Calculated properties

| compound | symmetry | system | functional | remark | result | experimental value |
|---|---|---|---|---|---|---|
| Zr3Ge3N8 | #146 | +2% (0001) biaxial strain | GGA-PBEsol | doubtful | hole eff. mass (directional harmonic avg.) 2.011 mₑ | - |
| GeSi2O6 | #5 | under uniaxial strain of +2.4% in the [001] direction, other dimensions fixed | GGA-PBEsol | doubtful | hole eff. mass (directional harmonic avg.) 3.797 mₑ | - |
| Mg3Zn2CdSe6 | P31m | - | GGA-PBE | - | hole eff. mass (directional harmonic avg.) 0.336 mₑ | - |
| K2PbGeO4 | C2 | - | LDA | - | hole eff. mass (directional harmonic avg.) 2.863 mₑ | - |
| cubic ZrO2 | #225 | - | revPBE | - | hole eff. mass (directional harmonic avg.) 0.717 mₑ | - |
| MnZrO3 | #161 | -3% (0001) biaxial strain | GGA-PBE | doubtful | hole eff. mass (directional harmonic avg.) 6.141 mₑ | - |
| BaSr2Hf3O9 | #164 | - | GGA-PBEsol | doubtful | hole eff. mass (directional harmonic avg.) 1.245 mₑ | - |
| H12CuSnN2O6 | #2 | - | r²SCAN+D3(BJ) | - | hole eff. mass (directional harmonic avg.) 2.646 mₑ; largest single-site spin moment (m_max) 0.645 μ_B | - |
| YbMnO2 | #166 | - | GGA-PBE | not the ground state; doubtful | hole eff. mass (directional harmonic avg.) 0.884 mₑ | - |
| Cs2FBr | #123 | - | GGA-PBEsol | doubtful | hole eff. mass (directional harmonic avg.) 4.727 mₑ | - |
| YAlO3 | #160 | using the ScAlO3 cell parameters | GGA-PBEsol | - | hole eff. mass (directional harmonic avg.) 0.812 mₑ | - |
| HfZr3S8 | #111 | - | GGA-PBEsol | doubtful | hole eff. mass (directional harmonic avg.) 0.679 mₑ | - |
| Ga3AlO6 | #8 | uniaxial [001] strain of -1.5% | GGA-PBE | doubtful | hole eff. mass (directional harmonic avg.) 4.252 mₑ | - |
| In2Ga2SSe3 | P3m1 | - | PBE+D3(BJ) | - | hole eff. mass (directional harmonic avg.) 0.350 mₑ | - |
| Li6CdO4 | P42/nmc | on the lattice of Li6ZnO4 | LDA+U | - | hole eff. mass (directional harmonic avg.) 1.715 mₑ | - |
| NaLi7O4 | #8 | +1% (010) biaxial strain, out-of-plane dimension fixed | GGA-PBEsol | doubtful | hole eff. mass (directional harmonic avg.) 2.373 mₑ | - |
| demicheleite-(Cl) (BiSCl) | Pnma | - | PBE+D3 | - | hole eff. mass (directional harmonic avg.) 0.695 mₑ | - |
| YGe2SbTe5 | P3m1 | at 2 GPa | GLLB-SC | - | hole eff. mass (directional harmonic avg.) 0.108 mₑ | - |
| Sn3GeO8 | C2/m | -1.5% uniaxial strain along [100] | GGA-PBE | - | hole eff. mass (directional harmonic avg.) 1.911 mₑ; strain energy 1.104 meV per atom; axial stress under uniaxial loading (tensile positive) -1.806 GPa | - |
| LiHAs2O6 | R32 | - | PBE+D3(BJ) | doubtful | hole eff. mass (directional harmonic avg.) 2.741 mₑ | - |
| 33R-SiC | R3m | -1% uniaxial strain along [1-100] | LDA | - | hole eff. mass (directional harmonic avg.) 0.701 mₑ; strain energy 1.551 meV per atom; axial stress under uniaxial loading (tensile positive) -4.816 GPa | unstrained SiC (α, P63mc): hole mass 1 m_e (weighted average) |
| TiO2(B) | #12 | +3% (001) biaxial strain | LDA | doubtful | hole eff. mass (directional harmonic avg.) 4.549 mₑ | unstrained TiO2 (anatase, I41/amd): hole mass 0.8 m_e (298 K) |
| B3NAs2 | #44 | - | GFN1-xTB (tight binding) | - | hole eff. mass (directional harmonic avg.) 0.264 mₑ | - |
| In2Al5As7 | #119 | - | GGA-PBEsol | - | hole eff. mass (directional harmonic avg.) 0.179 mₑ | - |
| HgZnSnS4 | I-4 | - | GGA-PBEsol | - | hole eff. mass (directional harmonic avg.) 0.345 mₑ | - |
| Mg5Zn2O7 | C2/m | +3% uniaxial strain along [010] | r²SCAN+D4 | - | hole eff. mass (directional harmonic avg.) 2.097 mₑ | - |
| Ga4Se3S | #187 | - | PBEsol+D3 | - | hole eff. mass (directional harmonic avg.) 0.240 mₑ | - |
| TiMn3O6 | #146 | - | LDA | - | hole eff. mass (directional harmonic avg.) 1.095 mₑ; largest single-site spin moment (m_max) 4.438 μ_B | - |
| Pb2ZrGeO6 | #107 | ordering with Amm2 symmetry, 100% of pairs unlike | PBE+D3(BJ) | doubtful | hole eff. mass (directional harmonic avg.) 0.503 mₑ | - |
| zinc blende AlSb | - | uniaxial [111] strain of +0.5% | GGA-PBEsol | - | hole eff. mass (directional harmonic avg.) 0.172 mₑ; strain energy 0.198 meV per atom; axial stress under uniaxial loading (tensile positive) 0.448 GPa | unstrained AlSb (zincblende, F-43m): hole mass 0.4 m_e (300 K) |
| Zr3Si3N8 | #146 | - | GGA-PBEsol | - | hole eff. mass (directional harmonic avg.) 1.352 mₑ | - |
| NbCl5 | #87 | - | r²SCAN+D3(BJ) | doubtful | hole eff. mass (directional harmonic avg.) 3.640 mₑ | - |